When a Si vacancy near the interface of Si2N2O on Si(001) (5.2 Å into the Si from interface 1, at a site bonded to 4 Si) is calculated with TASK (remark: one site in one model; a nearby site is lower; a lower state of another sort isn't counted; the same calculation in HSE06 missed its lab check), the ε(0/-1) − E_VBM, Si is 0.85 eV and the ε(-1/-2) − E_VBM, Si is 0.97 eV.